When Ta3O2 (Aem2) is calculated with r²SCAN+rVV10, the elongation of the equilibrium crystal shape is 1.4, the flatness of the equilibrium crystal habit is 1.49, the dominant facet family's share of the equilibrium crystal shape (ECS) area is 44 %, the surface energy weighted by Wulff facet area fractions is 1.46 J/m^2, the formation energy of a 5 nm nanoparticle is -1.507 eV per atom and the ECS sphericity is 0.82.
When La₁₀Si₈O₃ (P6/mmm) is calculated with DFT (r2SCAN), the elongation of the equilibrium crystal shape is 1.21, the flatness of the equilibrium crystal habit is 1, the dominant facet family's share of the equilibrium crystal shape (ECS) area is 48 %, the surface energy weighted by Wulff facet area fractions is 0.98 J/m^2, the formation energy of a 5 nm nanoparticle is -1.306 eV per atom and the ECS sphericity is 0.95.